Simulation summary

zinc-blende GaAs (F-43m), Ga on As's site, in its lowest form at each charge / hybrid DFT (HSE06) (remark: the spin is unsure; it may have changed its form) / (0/-1) transition level above the valence band maximum under -2% biaxial (001) in-plane strain, for the lowest-energy orientation: 0.426 eV
α-germanium, substitutional osmium impurity, lowest-energy structure taken separately for each charge / hybrid DFT (HSE06) / (0/-1) transition level above the valence band maximum under -2% biaxial (001) in-plane strain, for the lowest-energy orientation: 0.641 eV
B1 magnesium oxide, gallium–lithium defect pair (Ga_Mg–Li_Mg), lowest-energy structure taken separately for each charge / hybrid DFT (HSE06) (remark: the supercell may bias an open shell's anisotropy; a charge isn't stable at this strain; not checked against measurements) / (+1/0) transition level above the valence band maximum under -2% biaxial (001) in-plane strain, for the lowest-energy orientation: -0.045 eV / defect level E(+1/0) − Ev in the most stable orientation, uniaxially stressed along [110] to -1% strain: -0.003 eV